Computed values

Calculations on a neutral Ti-site vacancy in Ti₂Si₃ (space group P6₃/mmc) (40-atom cell) with HSE06 yield a DOS within ~0.4 eV of E_F of 0.372 states/eV per atom.

With HSE06, we obtain for the (010) surface plane of CoCuInBi (space group Pmc2₁) (16.4 Å film) an electron work function of 4.32 eV.

Calculations on the neutral N self-interstitial in HfTiN₂ (space group P6₃/mmc) (32-atom cell, from the pure elements) with MS-PBEl (remark: doubtful: it includes the strain energy of another functional's geometry) yield a defect formation energy of 4.06 eV.

Calculations on Si substituting for Ga (next to 1 In, 1 S and 2 Se) in a sheet of InGa3Se3S (1 in 12) with optPBE-vdW (remark: doubtful) yield an electron work function of 4.13 eV.

Calculations on α-YC₂ with HSE12s yield a DOS within ~0.4 eV of E_F of 0.223 states/eV per atom.

With r²SCAN+rVV10, we obtain for a sheet of Hf2ZrS4Se2 (space group Cm) (2 layers) (remark: doubtful) an ionization potential of 6.22 eV.

Calculations on a Zn substitutional on Cu in Cs₄Cu₂SbBi (space group Amm2) (25% Zn) with r2SCAN yield a lattice parameter a of 6.818 Å, a cell parameter along the b axis of 11.90 Å, a c-axis length of 8.288 Å, an average distance from the impurity site to the 2 nearest atoms of 2.556 Å and a relative change in mean atomic volume of 1.115 %.

With PBEsol, we obtain for the (001) surface of Sr2IrN2 (space group I4/mmm) (18.6 Å film) a DOS within ~0.2 eV of E_F of 0.699 states/eV per atom.